[DFT-r2SCAN] tetragonal Au2AgSc2 (space group P4/mbm, #127), Mössbauer hyperfine parameters of 197Au: nuclear quadrupole splitting of Au = 2.26 mm/s, EFG tensor eigenvalue Vzz for Au = 20.5 ×10²¹ V/m², asymmetry parameter of the electric field gradient at Au = 0.49
[DFT-r2SCAN] tetragonal Ir2RuCo (space group I4/mmm, #139), Mössbauer hyperfine parameters of 193Ir: nuclear quadrupole splitting of Ir = 0.52 mm/s, EFG tensor eigenvalue Vzz for Ir = 3.39 ×10²¹ V/m², asymmetry parameter of the electric field gradient at Ir = 0.00
[DFT-r2SCAN] hexagonal InAu (space group P6_3/mmc, #194), Mössbauer hyperfine parameters of 197Au: nuclear quadrupole splitting of Au = -2.20 mm/s, EFG tensor eigenvalue Vzz for Au = -20.7 ×10²¹ V/m², asymmetry parameter of the electric field gradient at Au = 0.00
[r²SCAN+rVV10] trigonal Au2NiSb6 (space group P-31m, #162), Mössbauer hyperfine parameters of 197Au: nuclear quadrupole splitting of Au = -0.41 mm/s, EFG tensor eigenvalue Vzz for Au = -3.90 ×10²¹ V/m², asymmetry parameter of the electric field gradient at Au = 0.00
[r²SCAN+rVV10] triclinic Au2PtF8 (space group P-1, #2), Mössbauer hyperfine parameters of 197Au: nuclear quadrupole splitting of Au = -3.89 mm/s, EFG tensor eigenvalue Vzz for Au = -36.5 ×10²¹ V/m², asymmetry parameter of the electric field gradient at Au = 0.15
[DFT-r2SCAN] Zr6RuIr (space group I4/mmm), 193Ir Mössbauer spectrum: nuclear quadrupole splitting of Ir = -0.43 mm/s, EFG tensor eigenvalue Vzz for Ir = -2.81 ×10²¹ V/m², asymmetry parameter of the electric field gradient at Ir = 0.00
[r²SCAN+rVV10] orthorhombic AuYRbTe3 (space group Cmcm, #63), Mössbauer hyperfine parameters of 197Au: nuclear quadrupole splitting of Au = -0.99 mm/s, EFG tensor eigenvalue Vzz for Au = -8.44 ×10²¹ V/m², asymmetry parameter of the electric field gradient at Au = 0.79
[DFT-r2SCAN] cubic SnIr6La12 (space group Im-3, #204), Mössbauer hyperfine parameters of 193Ir: nuclear quadrupole splitting of Ir = 4.80 mm/s, EFG tensor eigenvalue Vzz for Ir = 29.7 ×10²¹ V/m², asymmetry parameter of the electric field gradient at Ir = 0.53
[DFT-r2SCAN] tetragonal GaNbIr2 (space group I4/mmm, #139), Mössbauer hyperfine parameters of 193Ir: nuclear quadrupole splitting of Ir = 0.08 mm/s, EFG tensor eigenvalue Vzz for Ir = 0.51 ×10²¹ V/m², asymmetry parameter of the electric field gradient at Ir = 0.00
[DFT-r2SCAN] orthorhombic AlAuPr (space group Pnma, #62), Mössbauer hyperfine parameters of 197Au: nuclear quadrupole splitting of Au = -0.91 mm/s, EFG tensor eigenvalue Vzz for Au = -7.56 ×10²¹ V/m², asymmetry parameter of the electric field gradient at Au = 0.95
[DFT-r2SCAN] hexagonal IrHf6Sb2 (space group P-62m, #189), Mössbauer hyperfine parameters of 193Ir: nuclear quadrupole splitting of Ir = 6.42 mm/s, EFG tensor eigenvalue Vzz for Ir = 41.6 ×10²¹ V/m², asymmetry parameter of the electric field gradient at Ir = 0.00
[DFT-r2SCAN] monoclinic AuSi (space group C2/m, #12), Mössbauer hyperfine parameters of 197Au: nuclear quadrupole splitting of Au = 3.95 mm/s, EFG tensor eigenvalue Vzz for Au = 34.4 ×10²¹ V/m², asymmetry parameter of the electric field gradient at Au = 0.72
[DFT-r2SCAN] monoclinic AuAsP2O8 (space group C2/m, #12), Mössbauer hyperfine parameters of 197Au: nuclear quadrupole splitting of Au = -2.93 mm/s, EFG tensor eigenvalue Vzz for Au = -27.6 ×10²¹ V/m², asymmetry parameter of the electric field gradient at Au = 0.10
[r²SCAN+rVV10] CaAu2SiTe4 (space group I222), 197Au Mössbauer spectrum: nuclear quadrupole splitting of Au = -4.14 mm/s, EFG tensor eigenvalue Vzz for Au = -39.0 ×10²¹ V/m², asymmetry parameter of the electric field gradient at Au = 0.06
[r²SCAN+rVV10] monoclinic AuAg2Br6 (space group P2_1/c, #14), Mössbauer hyperfine parameters of 197Au: nuclear quadrupole splitting of Au = -0.59 mm/s, EFG tensor eigenvalue Vzz for Au = -5.36 ×10²¹ V/m², asymmetry parameter of the electric field gradient at Au = 0.47
[DFT-r2SCAN] tetragonal Au2CuV (space group P4/mmm, #123), Mössbauer hyperfine parameters of 197Au: nuclear quadrupole splitting of Au = -0.54 mm/s, EFG tensor eigenvalue Vzz for Au = -5.06 ×10²¹ V/m², asymmetry parameter of the electric field gradient at Au = 0.00
[DFT-r2SCAN] ScIrSb (space group Pnma), 193Ir Mössbauer spectrum: nuclear quadrupole splitting of Ir = 1.58 mm/s, EFG tensor eigenvalue Vzz for Ir = 10.2 ×10²¹ V/m², asymmetry parameter of the electric field gradient at Ir = 0.11
[DFT-r2SCAN] orthorhombic In4AuIrY2 (space group Amm2, #38), Mössbauer hyperfine parameters of 193Ir: nuclear quadrupole splitting of Ir = 1.90 mm/s, EFG tensor eigenvalue Vzz for Ir = 12.3 ×10²¹ V/m², asymmetry parameter of the electric field gradient at Ir = 0.00
[DFT-r2SCAN] orthorhombic IrZr4N2 (space group Cmcm, #63), Mössbauer hyperfine parameters of 193Ir: nuclear quadrupole splitting of Ir = 5.67 mm/s, EFG tensor eigenvalue Vzz for Ir = 35.1 ×10²¹ V/m², asymmetry parameter of the electric field gradient at Ir = 0.54
[DFT-r2SCAN] hexagonal AuV4SiC2 (space group P-6m2, #187), Mössbauer hyperfine parameters of 197Au: nuclear quadrupole splitting of Au = -2.16 mm/s, EFG tensor eigenvalue Vzz for Au = -20.3 ×10²¹ V/m², asymmetry parameter of the electric field gradient at Au = 0.00
[DFT-r2SCAN] tetragonal Tl2Au (space group I4/mcm, #140), Mössbauer hyperfine parameters of 197Au: nuclear quadrupole splitting of Au = -2.19 mm/s, EFG tensor eigenvalue Vzz for Au = -20.7 ×10²¹ V/m², asymmetry parameter of the electric field gradient at Au = 0.00
[DFT-r2SCAN] SrLaAgAu (space group Amm2), 197Au Mössbauer spectrum: nuclear quadrupole splitting of Au = 2.02 mm/s, EFG tensor eigenvalue Vzz for Au = 16.8 ×10²¹ V/m², asymmetry parameter of the electric field gradient at Au = 0.93
[DFT-r2SCAN] orthorhombic IrNiMo (space group Imm2, #44), Mössbauer hyperfine parameters of 193Ir: nuclear quadrupole splitting of Ir = 1.58 mm/s, EFG tensor eigenvalue Vzz for Ir = 9.86 ×10²¹ V/m², asymmetry parameter of the electric field gradient at Ir = 0.47
[DFT-r2SCAN] HfTi2NiIr2Al3 (space group Amm2), 193Ir Mössbauer spectrum: nuclear quadrupole splitting of Ir = 5.26 mm/s, EFG tensor eigenvalue Vzz for Ir = 34.0 ×10²¹ V/m², asymmetry parameter of the electric field gradient at Ir = 0.16
[r²SCAN+rVV10] triclinic AuS2Cl2 (space group P-1, #2), Mössbauer hyperfine parameters of 197Au: nuclear quadrupole splitting of Au = -1.44 mm/s, EFG tensor eigenvalue Vzz for Au = -12.6 ×10²¹ V/m², asymmetry parameter of the electric field gradient at Au = 0.68
[DFT-r2SCAN] hexagonal IrB3 (space group P-6m2, #187), Mössbauer hyperfine parameters of 193Ir: nuclear quadrupole splitting of Ir = 0.32 mm/s, EFG tensor eigenvalue Vzz for Ir = 2.09 ×10²¹ V/m², asymmetry parameter of the electric field gradient at Ir = 0.00
[DFT-r2SCAN] rhombohedral In4IrRh2 (space group R-3m, #166), Mössbauer hyperfine parameters of 193Ir: nuclear quadrupole splitting of Ir = -0.19 mm/s, EFG tensor eigenvalue Vzz for Ir = -1.26 ×10²¹ V/m², asymmetry parameter of the electric field gradient at Ir = 0.00
[DFT-r2SCAN] tetragonal In2AuBa4 (space group I4/mmm, #139), Mössbauer hyperfine parameters of 197Au: nuclear quadrupole splitting of Au = -0.61 mm/s, EFG tensor eigenvalue Vzz for Au = -5.74 ×10²¹ V/m², asymmetry parameter of the electric field gradient at Au = 0.00
[DFT-r2SCAN] monoclinic Ir2Sr3Ge4 (space group C2/m, #12), Mössbauer hyperfine parameters of 193Ir: nuclear quadrupole splitting of Ir = 1.36 mm/s, EFG tensor eigenvalue Vzz for Ir = 8.01 ×10²¹ V/m², asymmetry parameter of the electric field gradient at Ir = 0.78
[DFT-r2SCAN] hexagonal AuNb4C2Se (space group P-6m2, #187), Mössbauer hyperfine parameters of 197Au: nuclear quadrupole splitting of Au = -3.70 mm/s, EFG tensor eigenvalue Vzz for Au = -34.9 ×10²¹ V/m², asymmetry parameter of the electric field gradient at Au = 0.00
[DFT-r2SCAN] AgIrTeO6 (space group P-31c), 193Ir Mössbauer spectrum: nuclear quadrupole splitting of Ir = -2.51 mm/s, EFG tensor eigenvalue Vzz for Ir = -16.3 ×10²¹ V/m², asymmetry parameter of the electric field gradient at Ir = 0.01
[DFT-r2SCAN] orthorhombic BiAu4Sb (space group Amm2, #38), Mössbauer hyperfine parameters of 197Au: nuclear quadrupole splitting of Au = 1.28 mm/s, EFG tensor eigenvalue Vzz for Au = 11.9 ×10²¹ V/m², asymmetry parameter of the electric field gradient at Au = 0.35